First-principles data

According to HSE06, an As dangling bond (backed by one As, one Ga and one In) with Se in place of the As near the interface of Al<sub>2</sub>O<sub>3</sub> on As-terminated In<sub>0.5</sub>Ga<sub>0.5</sub>As(001) (depth 1.3 Å in In<sub>0.5</sub>Ga<sub>0.5</sub>As from interface 2, between its lower As-terminated (001) face and Al<sub>2</sub>O<sub>3</sub>) (remark: one site in one model; one charge is only metastable; this method missed its lab check) has a (0/-1) charge transition level above the VBM of In<sub>0.5</sub>Ga<sub>0.5</sub>As of 0.94 eV, a (0/-2) charge transition level above the VBM of In<sub>0.5</sub>Ga<sub>0.5</sub>As of 0.82 eV and a (-1/-2) charge transition level above the VBM of In<sub>0.5</sub>Ga<sub>0.5</sub>As of 0.71 eV.

At the PBE0-D4//rev-vdW-DF2 level, solid Pd(C10H5F7NO)2 (C10H5F7NO has SMILES [O-]C(=Cc1ccccn1)C(F)(F)C(F)(F)C(F)(F)F) (molecular crystal, space group P21/c, Z = 2 in the primitive cell) (remark: the same calculation in rev-vdW-DF2 missed its lab check on differences between like compounds) shows a molar enthalpy of sublimation at T = 298 K of 146.5 kJ/mol.

At the B2GP-PLYP-D3(BJ)//ωB97X-D3(BJ) level, the gas-phase dissociative electron attachment e⁻ + YH(tBu)2 → Y(tBu)2 + H⁻ (remark: not checked against measurements) shows a thermodynamic threshold energy at 0 K of 2.49 eV.

At the G0W0 from r²SCAN + r²SCAN relaxation energies level, interstitial Al in HfZrO4 (space group P-1) (an ordered alloy) (remark: a lower state may be missing; a charge may not be stable; the host's gap may be too narrow; a doubtful quasiparticle; not converged with the cell's size; not checked against measurements) shows a trap level E<sub>t</sub> − E<sub>v</sub> (1+/0) of 5.23 eV.

At the r²SCAN+rVV10//rev-vdW-DF2 level, the reaction Co(acac)3* → Co(CH3C(O)CHC(CH2)O)(acac)2* + H* on Si-terminated CoSi2(111) precovered with 4.0 CH3 per nm² (1.49 nm² cell, acac: acetylacetonate) (remark: the same calculation in rev-vdW-DF2 missed its lab check on clean surfaces' barriers) shows an activation energy (E<sub>a</sub>) relative to the adsorbed reactant state of 1.03 eV and a TS energy vs. gas-phase reactant of 0.19 eV.

According to binary-encounter-Bethe (BEB) theory on G0W0 levels//ωB97X-D3(BJ), gaseous Si(NMe2)3(OH) (name: tris(dimethylamino)(hydroxy)silane) (remark: not checked against measurements) has a total electron-impact ionization cross section at 70 eV of 31.0 Å², a total electron-impact ionization cross section at 100 eV of 30.2 Å², a total electron-impact ionization cross section at 200 eV of 24.0 Å², a total electron-impact ionization cross section at 500 eV of 14.1 Å² and a total electron-impact ionization cross section at 1000 eV of 8.54 Å².

At the PBEsol ΔSCF on r²SCAN+rVV10 geometries level, an O atom (in C4H10O3P; bonded to P, and to Hf of the surface) of reacted BuPO3H2 (split into C4H10O3P (on Hf) and H (on O)) on amorphous HfO<sub>2</sub> surface with OH at an areal density of 6.7 nm⁻² (at a coverage of 0.42/nm²) (remark: not checked against measurements; one small patch, and a learned potential made the glass; other products may be lower) shows a core-level O 1s binding-energy shift (relative to O bonded to P in gaseous BuPO3H2) of -1.02 eV.

At the ωB97M-V/C-PCM//B3LYP-D4 level, the wet-etch step in which aqueous H<sub>2</sub>O<sub>2</sub> breaks the In-O bond of the In<sub>2</sub>O<sub>3</sub> cluster model InCl<sub>2</sub>(H<sub>2</sub>O)-OIn(OH)<sub>2</sub>(H<sub>2</sub>O) while keeping its own O-O bond (3 extra explicit H2O, [etchant] = 1 M, incoming ligand coordinates to the metal first) (remark: this method missed its lab check; the metal has fewer neighbors than in many solids, so may react far more easily than its film; the metal may hold too few waters; ωB97M-V's barriers on metals are below measured ones; forms with a further bridge, which can be much lower, were left out) shows a Gibbs free energy barrier at 25 °C (largest rise from the reactants or any preceding minimum) of 42.3 kJ/mol and a per-bond log10 TST rate (rate in s⁻¹) for 1 M etchant at T = 25 °C of 5.4.